DFT results

formula & symmetry & system & theory & specific surface energy [J/m²] \\
\hline
As$_{2}$MgNi$_{4}$(001) & P4$_{2}$/mnm, no. 136 & 5.5 Å film & r2SCAN+rVV10 & 1.78 \\